{"compound": "Mn2TlKCl6", "space_group": "C2/c", "method": "r²SCAN+U+rVV10", "band centre from the valence band top (filled shells, Mn 3d) [eV]": -2.42, "electrons per atom (filled shells, Cl 3p)": 5.6, "band centre from the valence band top (filled shells, Cl 3p) [eV]": -1.78}
{"compound": "UPuFeIr", "space_group": "F-43m", "method": "DFT (r2SCAN)", "sizes of spin moments (with spin-orbit coupling, U) [μB]": 1.13, "sizes of spin moments (with spin-orbit coupling, Pu) [μB]": 4.39, "sizes of spin moments (with spin-orbit coupling, Fe) [μB]": 2.86, "sizes of spin moments (with spin-orbit coupling, Ir) [μB]": 0.28, "net spin moment (with spin-orbit coupling) [μB per formula unit]": 3.14}